Computed values

1. orthorhombic MgCoGa<sub>4</sub> in Pmma, no. 51, (211) facet, NM calculation: r2SCAN+rVV10 surface formation energy 1.20 J/m²
2. Sr2IrSbO6 in P21/c, (11-2) surface: DFT (r2SCAN) surface formation energy 1.34 J/m²
3. orthorhombic lanthanum yttriate in Pnma, no. 62, (011) facet: DFT (r2SCAN) surface formation energy 1.32 J/m²
4. TbIr3B2 in P6/mmm, (11-21) surface: DFT (r2SCAN) surface formation energy 2.00 J/m²
5. tetragonal V<sub>5</sub>Mn<sub>4</sub>Fe<sub>2</sub> in I4/mmm, no. 139, (110) facet: DFT (r2SCAN) surface formation energy 2.33 J/m²
6. rhombohedral Ti<sub>3</sub>Te<sub>2</sub>O<sub>12</sub> in R-3, no. 148, (20-25) facet: DFT (r2SCAN) surface formation energy 1.05 J/m²
7. Ta10Ni2Rh3 in Pnnm, (001) surface, no spin: DFT (r2SCAN) surface formation energy 2.73 J/m²
8. hexagonal NbWC<sub>2</sub> in P6<sub>3</sub>/mmc, no. 194, (10-10) facet: DFT (r2SCAN) surface formation energy 2.23 J/m²
9. Ca3GaO in Pm-3m, (210) surface: DFT (PBEsol) surface formation energy 0.93 J/m²
10. monoclinic KAgZnSiO<sub>4</sub> in Pc, no. 7, (11-2) facet: DFT (r2SCAN) surface formation energy 0.79 J/m²
11. rhombohedral Sc<sub>2</sub>Zr<sub>2</sub>Tl<sub>4</sub>C<sub>3</sub> in R-3m, no. 166, (0001) facet: DFT (r2SCAN) surface formation energy 0.22 J/m²
12. NaAlGeO4 in I-4, (101) surface: DFT (r2SCAN) (remark: perhaps lowered by a distortion) surface formation energy 1.39 J/m²